{"compound": "AgGaSe2", "space_group": "P3221", "method": "r2SCAN+rVV10", "energy of formation [eV per atom]": -0.45, "measured": "AgGaSe2 (I-42d): formation enthalpy = -239.4 kJ/mol (298 K, EMF)"}
{"compound": "tetragonal Ba2CaBN3", "space_group": "P4/mmm, no. 123", "method": "r2SCAN", "energy of formation [eV per atom]": -1.01}
{"compound": "monoclinic MnAs2", "space_group": "P21/c, no. 14", "method": "r2SCAN", "energy of formation [eV per atom]": -0.25}
{"compound": "monoclinic SrCuFeF7", "space_group": "C2/c, no. 15", "method": "r2SCAN", "energy of formation [eV per atom]": -2.83}
{"compound": "triclinic Rb2PbCrCl6", "space_group": "P-1, no. 2", "method": "r2SCAN+rVV10", "energy of formation [eV per atom]": -1.81}
{"compound": "ThPb", "space_group": "Cmcm", "method": "r2SCAN", "energy of formation [eV per atom]": -0.43}
{"compound": "LuPtP", "space_group": "P-62m", "method": "r2SCAN", "energy of formation [eV per atom]": -1.33}
{"compound": "trigonal Ca6N3IBr2", "space_group": "P-3m1, no. 164", "method": "r2SCANh", "energy of formation [eV per atom]": -1.55}